| formula | symmetry | theory | remark | energy of formation [eV per atom] |
|---|---|---|---|---|
| Ti2GaAl | Fm-3m | RPA@r²SCAN | - | -0.29 |
| tetragonal LaMgPd2Zn | I-4m2, #119 | AM05 | doubtful: it includes the strain energy of another functional's geometry | -0.57 |